First-principles data

Formula, Space group, Theory, net magnetization [μ_B/atom]
Li6Cu4Be5TiSn4S20, I-4, HSE06, 0.0
barium carbide (BaC2), P3121, r²SCAN, 0.0